Computed values

Compound; Space group; System; Theory; Remark; Result
amorphous Al₂O₃ surface with F at an areal density of 7.2 atoms/nm²; -; "C atom (bonded to H, 2 C and Pt; one of 3 alike) of intact adsorbed Pt(MeCp)Me3, coverage 0.90 per nm²"; PBEsol ΔSCF on r2SCAN+rVV10 geometries; "not checked against measurements; one small patch, and a learned potential made the glass; the surface is metastable, as it has a lower form"; core-level C 1s binding-energy shift (relative to C bonded to H, 2 C and Pt in gaseous Pt(MeCp)Me3, a mean over 3 such atoms) 0.58 eV
amorphous SiO₂ surface with 4.1 OH groups per nm²; -; band of the Si-O stretch of OH bonded to Hf and Si (one mode per cell) at the reacting site before the step O-H* + O-Hf(OMe)3* → (O)2Hf(OMe)2* + MeOH (earlier: Hf(OMe)4 monomer binds at O-H and loses OMe as MeOH), 1.5 nm² cell; PBEsol; one small patch, and a learned potential made the glass; mean length of the stretching bonds 1.663 Å
silicon nitride wet-etch step in which aqueous HF with H₃PO₄ breaks the Si-N bond of the model cluster Si(NH₂)(OH)₂-N(SiH₃)₂; -; 3 further explicit waters, etchant at 1 mol/L, its parts already together, associative path; ωB97M-V/C-PCM//B3LYP-D4; "this method missed its lab check; the change with temperature is unreliable; probably overstates the barrier, as another protonated group would leave first; ωB97M-V's Si-N barriers are far below those from measured etch rates"; "log10 of the Eyring rate per bond in s⁻¹ (80 °C, 1 mol/L of preassociated etchant) 8.4; log10 of the Eyring rate per bond in s⁻¹ (160 °C, 1 mol/L of preassociated etchant) 8.5"
aqueous-phase scission of the gallium–nitrogen bond in Ga(NH₂)₂(NH₃)-NHGa(NH₂)₂(NH₃) (a molecular model for GaN) by the HF₂⁻ ion; -; 3 further explicit waters, etchant at 1 mol/L, a path on which the metal first binds the new group; PBE0-D3(BJ)/SMD//B3LYP-D4; "this method missed its lab check; the metal has fewer neighbors than in many solids, so may react far more easily than its film; the metal may hold too few waters; ωB97M-V's barriers on metals are below measured ones; forms with a further bridge, which can be much lower, were left out"; "Gibbs energy barrier at 25 °C (largest rise from the reactants or any minimum reached first) 52.4 kJ/mol; log10 of the Eyring rate per bond in s⁻¹ (25 °C, 1 mol/L of etchant) 3.6"
(111) face of bare iridium; -; ordered monolayer of the thiol C6H6S (R-SH → RS* + ½ H2, R = phenyl), 5.24 molecules per nm², 2 per cell; optB88-vdW on rev-vdW-DF2 geometries; "not checked against measurements; a thicker slab probably binds a little more strongly"; reaction energy per molecule (from the uncoated surface and the gas, negative if favourable) -1.60 eV
amorphous In-Zn-O with In:Zn = 1:5; -; "Zn atom (bonded to 4 O; 3.29 Å from the defect) at an O vacancy holding two H (charge +2; as one H on metal and a hydroxyl; the missing O was bonded to 2 In and 2 Zn; nearest metals Zn at 1.8 Å, In at 2.4 Å, In at 2.4 Å, Zn at 2.8 Å and Zn at 3.6 Å)"; HSE06 on r2SCAN geometries; "such values missed their lab check; a learned potential made the glass"; quadrupole coupling C_Q of ⁶⁷Zn -20.0 MHz
InP (110) surface, otherwise clean; -; reaction CH3* + H* → CH4(g) (recombinative desorption) at two top atoms that face each other across a trough (In-CH3 and P-H), 1.47 nm² cell; r2SCAN+rVV10; not checked against measurements; "reaction energy (to the separated products) -0.47 eV; reaction energy (to the adsorbed products, before desorption) -0.68 eV; desorption energy of the gaseous product 0.21 eV"
monoclinic gallium oxide; -; V(Ga)-Zr(Ga) complex, charge -2, on the Ga site with 4 O at 1.84 to 1.87 Å, atom: Zr with 6 O at 2.05 to 2.09 Å, part of the defect; r2SCAN ΔSCF; such values missed their lab check, which had only other elements; "core-level Zr 3d binding-energy shift (relative to Zr on Ga's site at charge +1) -1.72 eV; initial-state part of the Zr 3d shift (relative to Zr on Ga's site at charge +1) -1.76 eV; final-state (screening) part of the Zr 3d shift (relative to Zr on Ga's site at charge +1) 0.04 eV"
amorphous ZnSnO3; -; reaction Zn-O + H2O → Zn-OH + H-O of one molecule with one Zn-O bond, at one 2.01 Å bond picked for a low transition state, with the attacked Zn bonded to 4 O, and the leaving O to 2 Sn and 1 Zn at angles of 98° and 132° to the bond; PBE0-D3(BJ) on r2SCAN+rVV10 geometries; "not checked against measurements; a learned potential made the glass; other bonds change too; the search is unsure in glasses with a metal; includes a lasting rearrangement of the glass"; energy of the molecule beside the bond before it reacts (relative to the free gas and the empty glass) -0.44 eV
monoclinic HfO₂(001) after fluorination, with 7.6 F atoms/nm² in bridge sites; -; "surface Hf atom (bonded to 2 F and 3 O, and to 2 F of the adsorbate; 0.8 Å below the adsorbate-free surface's top heavy atom) beside reacted F2 (split into 2 × F (on Hf)), coverage 0.95 per nm²"; r2SCAN+rVV10; "one of several forms of this termination; the surface is metastable, as it has a lower form; other products may be lower"; "shortest bond length Hf-F 1.89 Å; longest bond length Hf-F 2.10 Å; shortest bond length Hf-O 2.11 Å; longest bond length Hf-O 2.27 Å; bond length Hf-F (to the adsorbate) 2.09 Å"
gas-phase dissociative electron attachment e⁻ + Se(NH2)(NHtBu) → Se(NH2) + NHtBu⁻; -; -; ωB97M-V//ωB97X-D3(BJ); not checked against measurements; thermochemical threshold energy at 0 K 1.42 eV
bare Ru(0001); -; band of the antisymmetric W-F stretch of F bonded to Ru and W (one mode per cell) at the reacting site before the step WF4* → WF3* + F* (earlier: WF6 dissociates at its bond to F, then the fragment gives F to the face), 1.0 nm² cell; r2SCAN+rVV10; -; "mean length of the stretching bonds 1.942 Å; Cartesian force constant between the bond's two atoms (along the bond) 15.4 eV/Å²"
Ni4 cluster adsorbed on monolayer MoTe₂; -; lowest form found, unreacted with the surface; r2SCAN+rVV10; "this method missed its lab check; an atom lies within the surface; includes the cost of raising sunken adatoms to the surface; rests on an intact structure that is metastable against reacting with the surface; the flat form isn't level"; "binding energy per atom against isolated adatoms (positive if bound) -0.20 eV; energy to detach one atom as an isolated adatom -0.21 eV"
purple plague; Fm3̄m, cubic; Ti(Al); optB86b-vdW on r2SCAN geometries; not checked against measurements; solution energy (against bulk Ti and bulk Al) 0.58 eV
amorphous Ta₂O₅ surface with a coverage of 4.7 OH/nm²; -; etch step *Ta + *OH + HBr(g) → *Ta-Br + H2O(g) (HBr turning OH into H2O), at a site with one Ta that starts bonded to O at 1.86, O at 1.90, O at 1.93, O at 1.97, O at 2.16 and O at 2.17 Å, 1.27 nm² cell; HSE06-D3(BJ)//r2SCAN+rVV10; "not checked against measurements; a barrierless path may exist; a higher saddle may lie on the way; one patch of a glass that a learned potential made; the saddle covers only a later part of the step; the saddle covers only part of the step; the surface is metastable, as it has a lower form"; reverse barrier (from the adsorbed products) 0.13 eV
amorphous In-Ga oxide (In:Ga = 2:1); -; "O atom (bonded to 3 In and 1 Ga; 2.82 Å from the defect) at interstitial H (charge -1; as H on metal; nearest metals In at 1.9 Å, In at 1.9 Å, Ga at 2.6 Å, In at 3.2 Å and Ga at 3.3 Å)"; r2SCAN; "not checked against measurements; a learned potential made the glass; usually not the lowest form at this charge; includes a lasting rearrangement of the glass; without the cell's charged background, about 0.2 eV higher per unit of positive charge; with the core hole its sign may differ"; "initial-state O 1s binding-energy shift (relative to its element's mean in the defect-free film) 0.21 eV; initial-state O 1s binding-energy shift (relative to the same atom without the defect) 0.05 eV"
reaction Rh(hfac)(CO)2(g) + AlH3(N(CH3)3)(g) → Rh(s) + AlH2(hfac)(g) + N(CH3)3(g) + 2 CO(g) + 1/2 H2(g); -; hfac: hexafluoroacetylacetonate; RPBE//rev-vdW-DF2; this method missed its lab check, putting depositions too far uphill; "electronic reaction energy 0.20 eV; reaction free energy with each gas at 1 bar (200 °C) -1.66 eV; reaction free energy with each gas at 1 bar (300 °C) -2.01 eV; reaction free energy with each gas at 1 bar (400 °C) -2.36 eV"
amorphous In-Ga oxide (In:Ga = 1:5); -; "In atom (with a share of the trapped electrons; neighbours O at 2.17, 2.22, 2.24, 2.31 and 2.31 Å; nearest metal Ga at 2.66 Å; 3.66 Å from the defect) at interstitial H (charge -1; as a hydroxyl; nearest metals Ga at 2.4 Å, Ga at 2.6 Å, Ga at 2.7 Å, Ga at 2.7 Å and Ga at 2.8 Å)"; r2SCAN; "such values missed their lab check, which had only other elements; a learned potential made the glass; metals trap two of the electrons, and in HSE06 such forms are almost never as stable as charge +1"; "quadrupole coupling C_Q of ¹¹⁵In -240 MHz; field-gradient asymmetry η 0.54"
the gas-phase abstraction Ir(acac)(cod) + CH3 → Ir(cyclo[CH2CH2CHCHCH2CHCHCH])(acac) + CH4; -; acac: acetylacetonate, cod: 1,5-cyclooctadiene; transition-state theory with Eckart tunneling on PBE0-D3(BJ)//ωB97X-D3(BJ); not checked against measurements; "log10 of the rate constant in cm³ molecule⁻¹ s⁻¹ (100 °C, high-pressure limit) -15.4; log10 of the rate constant in cm³ molecule⁻¹ s⁻¹ (200 °C, high-pressure limit) -15.0; log10 of the rate constant in cm³ molecule⁻¹ s⁻¹ (300 °C, high-pressure limit) -14.6; log10 of the rate constant in cm³ molecule⁻¹ s⁻¹ (400 °C, high-pressure limit) -14.4"
Ta₅N₆; P6₃/mcm, hexagonal; one O atom captured by the N monovacancy; r2SCAN+rVV10 on rescaled r2SCAN geometries; "not checked against measurements; the real crystal is probably full of vacancies, unlike this ideal one"; "log10 of the vacancies per host atom needed to trap half of the O (100 °C) -61.9; log10 of the vacancies per host atom needed to trap half of the O (400 °C) -34.6; log10 of the vacancies per host atom needed to trap half of the O (800 °C) -21.9"
the aqueous oxidation of the Ga-P bond of GaCl2(H2O)-PH2 (a cluster model of GaP) by H2O2; -; 3 further explicit waters, etchant at 1 mol/L, multistep oxidation; PBE0-D3(BJ)/SMD//B3LYP-D4; "this method missed its lab check; B3LYP-D4 and ωB97M-V disagree, so the saddle may be misplaced; the metal has fewer neighbors than in many solids, so may react far more easily than its film; the metal may hold too few waters; ωB97M-V's barriers on metals are below measured ones"; log10 of the Eyring rate per bond in s⁻¹ (25 °C, 1 mol/L of etchant) -1.5
monolayer of Al₂S₂Se adopting the α-In₂Se₃ structure, layer sequence Se–Al–S–Al–S from top to bottom; -; relaxed from a polar start, fourfold metal below and sixfold above; r2SCAN; not checked against measurements; "lattice constant 3.639 Å; thickness between its outer atomic planes 5.89 Å; height of the middle anion above the metals' mean 0.335 Å; out-of-plane 2D polarization (positive upward) -19.16 pC/m; electrostatic potential step (vacuum above minus below) -2.164 V"
aqueous half-reaction [GeF(OH)₅]²⁻ + 2 H⁺ + 2 e⁻ → [GeOF(OH)]²⁻ + 3 H₂O; -; -; PBE0-D3(BJ)/SMD//B3LYP-D4 with 12 explicit outer waters; the method's mean absolute error on like measurements is 0.19 V; standard reduction potential vs SHE -0.25 V
gaseous YCl2(NiPr2); -; name: dichloro(diisopropylamido)yttrium; binary-encounter-Bethe (BEB) theory on Hartree-Fock orbitals with an ωB97M-V threshold; not checked against measurements; "total electron-impact ionization cross section at 8 eV 0.00541 Å²; total electron-impact ionization cross section at 10 eV 0.400 Å²; total electron-impact ionization cross section at 12 eV 0.888 Å²; total electron-impact ionization cross section at 15 eV 3.63 Å²; total electron-impact ionization cross section at 20 eV 9.68 Å²; total electron-impact ionization cross section at 30 eV 18.4 Å²"
wurtzite ZnO; P63mc; Pd migration by the interstitial mechanism, path: the lowest for long-range travel, charge 0; PBEsol; "a rival form or path lies close; not checked against measurements"; "lowest principal value of the saddle's elastic dipole less the ground state's orientation average (positive if it expands the crystal) -0.6 eV; middle principal value of the saddle's elastic dipole less the ground state's orientation average (positive if it expands the crystal) 0.3 eV; highest principal value of the saddle's elastic dipole less the ground state's orientation average (positive if it expands the crystal) 1.0 eV"
amorphous In-Zn oxide (In:Zn = 1:3); -; "In atom (bonded to 6 O; 3.23 Å from the defect) at an O vacancy holding two H (charge 0; as two H on metals; the missing O was bonded to 1 In and 3 Zn; nearest metals In at 2.0 Å, Zn at 2.1 Å, Zn at 2.1 Å, Zn at 2.3 Å and In at 3.3 Å)"; HSE06 on r2SCAN geometries; "such values missed their lab check, which had only other elements; a learned potential made the glass"; quadrupole coupling C_Q of ¹¹⁵In 200 MHz
acetic acid adsorbed on GaAs(100)-(2×2), ending in As dimers with one H each; -; coverage 0.78 per nm², intact; r2SCAN+rVV10; -; "deformation energy of the surface 0.02 eV; deformation energy of the adsorbate 0.03 eV; interaction energy of the deformed adsorbate and surface -0.62 eV; nonlocal dispersion term of the adsorption energy -0.22 eV"
Si(100)-(2×1) slab with one OH at the same end of every dimer in a row and one H at the opposite end; -; "Sn atom (in C6H18N3Sn; bonded to 3 N, and to O of the surface) of the adsorbed product of the step O-H* + Sn(NMe2)4 → O-Sn(NMe2)3* + HNMe2, coverage 0.85 per nm²"; HSE06 ΔSCF on r2SCAN+rVV10 geometries; "its lab check passed, but had no case like this; the surface is metastable, as it has a lower form; its calibration, in a metal, may not carry over; the product may have lower forms; less sure, as electrons probably drifted into a level that the hole pulls down"; core-level Sn 3d5/2 binding energy (from the vacuum level of the adsorbate-free surface, calibrated to one measured line) 491.56 eV
wurtzite GaN; P63mc; Mg on Ga's site next to Mn on Ga's site, charge -1, spin 2, about Cs symmetry, nucleus: N with 1 Mn at 1.89 Å, 2 Ga at 1.92 Å and 1 Mg at 2.09 Å, 1.89 Å from the atom with the most spin; PBEsol on HSE06 geometries; -; "isotropic ¹⁴N hyperfine coupling a 0.49 MHz; axial ¹⁴N hyperfine coupling b (A∥ = a + 2b) -1.40 MHz; quadrupole coupling eQVzz/h of ¹⁴N -1.29 MHz; net spin on the atom (in its Voronoi cell) 0.020 electrons"
α-Ga2O3 (R-3c) with Hf on 1.56% of the Ga sites (6.5×10²⁰ cm⁻³); -; periodic array of neutral dopants, at the undoped r2SCAN lattice, no spin-orbit coupling; TASK on r2SCAN geometries; not checked against measurements; "band velocity relative to the undoped band's (corrected for the array's band folding, at the Fermi surface) 0.99; spectral weight kept by the unfolded band (at the Fermi surface) 99 %; share of the band on Hf (at the Fermi surface) 0.3 %; share of the band on the replaced atom before doping (at the Fermi surface) 0.9 %"
AlN (0001) face with adsorbed fluorine (F/top-layer Al atomic ratio = 0.75); -; "surface F atom (bonded to Al; 0.3 Å below the adsorbate-free surface's top heavy atom) beside intact adsorbed CO, coverage 1.00 per nm²"; r2SCAN ΔSCF on r2SCAN+rVV10 geometries; "its lab check passed, but had no case like this; the slab has an unscreened polarization field; the slab's own field lowers the top's lines by roughly 0.55 eV against the substrate's; a bond of the surface opens"; core-level F 1s binding energy (from the vacuum level of the adsorbate-free surface, calibrated to one measured line) 691.11 eV
4H-silicon carbide; -; Cl(C)-B(C) complex, 4H polytype, charge -1, spin 1/2, on the hexagonal site of C and the quasi-cubic site of C, about C1 symmetry, nucleus: Si with 4 C at 1.89 to 1.90 Å and 1 Si at 2.64 Å, 2.64 Å from the atom with the most spin; r2SCAN on HSE06 geometries; the isotropic part lacks core polarization; "isotropic ²⁹Si hyperfine coupling a -10.6 MHz; axial ²⁹Si hyperfine coupling b (A∥ = a + 2b) -1.25 MHz"